Simulation summary

triclinic Ag(AsF₆)₂ in No. 2 | r²SCAN+rVV10 | band-gap shift per unit pressure: -38.8 meV/GPa | calculated dE_g/d ln V: 0.89 eV | calculated change in the smallest direct energy gap per unit volumetric strain: 0.94 eV | relative change in magnetic moment per unit volumetric strain, (dM/M)/(dV/V): 0.02 | bulk modulus of elasticity: 23.0 GPa
hexagonal La₃PdCu₂In₃ in No. 189 | DFT (r2SCAN) | unscreened plasma frequency: 2.94 eV | RMS Fermi velocity: 3.67 ×10⁵ m/s | ρ0λ product: 21.8 ×10⁻¹⁶ Ω m² | ħω_p,min: 2.24 eV | largest principal value of ωp: 3.99 eV | ρλ product along the best axis: 11.8 ×10⁻¹⁶ Ω m²
trigonal RbZnCrCl₆ in No. 149 | r²SCAN+U+rVV10 | saturation magnetization: 0.14 T
monoclinic CuBrCl₄ in No. 15 | r²SCAN+rVV10 shifted to the HSE06 gap | calculated blueshift of the absorption onset from the bandgap: 0.07 eV | direct-transition absorption onset at α = 10 × 10⁴ cm⁻¹: 1.42 eV
rhombohedral Li₄DySc₃Se₈ in No. 166 | DFT (r2SCAN) | formation energy from the elements: -1.86 eV/atom
monoclinic C₂H₅BrN₆PbS in No. 14 | r²SCAN+rVV10 | 2p orbital population per N atom (occupied states): 3.6 | occupied N 2p band centre relative to the VBM: -5.82 eV | 1s orbital population per H atom (occupied states): 0.5 | occupied H 1s band centre relative to the VBM: -7.88 eV | 3p orbital population per S atom (occupied states): 4.3 | occupied S 3p band centre relative to the VBM: -2.04 eV
monoclinic Yb₂Be₂NiSi₂O₁₀ in No. 14 | hybrid DFT (HSE06) | calculated smallest direct gap: 3.73 eV
orthorhombic Sc₈Fe₂Zn in No. 44 | DFT (r2SCAN) | unscreened plasma frequency: 1.33 eV | RMS Fermi velocity: 1.48 ×10⁵ m/s | ρ0λ product: 43.1 ×10⁻¹⁶ Ω m² | ħω_p,min: 1.04 eV | largest principal value of ωp: 1.70 eV | ρλ product along the best axis: 26.5 ×10⁻¹⁶ Ω m²
tetragonal V₂MoPt in No. 123 | DFT (r2SCAN) | unscreened Drude plasma frequency ħω_p: 3.58 eV | minimum principal-axis bare plasma energy ħω_p,min: 3.02 eV | lowest plasmon excitation energy: 11.59 eV | −Re(ε)/Im(ε) at a wavelength of 633 nm: 0.21 | solar-weighted absorptance of an optically thick sample: 34 % | T_vis of a 10 nm film: 15 %
anti-Ruddlesden-Popper Sr₄Sb₂O | r²SCAN+rVV10 | 11 component of the elastic stiffness tensor in Voigt notation: 98.3 GPa | 12 component of the elastic stiffness tensor in Voigt notation: 22.0 GPa | 13 component of the elastic stiffness tensor in Voigt notation: 25.3 GPa | 33 component of the elastic stiffness tensor in Voigt notation: 70.4 GPa | 44 component of the elastic stiffness tensor in Voigt notation: 27.3 GPa | 66 component of the elastic stiffness tensor in Voigt notation: 36.3 GPa
orthorhombic MgZr₆Rh₅ in No. 71 | DFT (r2SCAN) | small-sphere absorption in water over the 400–700 nm range: 17 μm²/μm³ | small-sphere absorption in water over the 700–1350 nm range: 5.1 μm²/μm³
orthorhombic ScNiGe₃ in No. 65 | DFT (r2SCAN) | unscreened plasma frequency: 3.99 eV | RMS Fermi velocity: 6.24 ×10⁵ m/s | ρ0λ product: 20.9 ×10⁻¹⁶ Ω m² | ħω_p,min: 2.42 eV | largest principal value of ωp: 4.66 eV | ρλ product along the best axis: 15.5 ×10⁻¹⁶ Ω m²
tetragonal AgHg₂GaTe₄ in No. 121 | r²SCAN+rVV10 | ΔE(VB1–VB2): 0.00 eV
La3ZnIn2 in P4/mmm | DFT (r2SCAN) | average net Bader charge per La atom: 1.17 e | average net Bader charge per Zn atom: -1.14 e | average net Bader charge per In atom: -1.19 e
Ti3TaFe2 in P4/mmm | DFT (r2SCAN) | lightness (L*): 78 | CIE 1976 a* coordinate: 1 | b* (CIELAB color): 1 | C*: 1
PdSnTe in P213 | DFT (r2SCAN) | formation energy from the elements: -0.42 eV/atom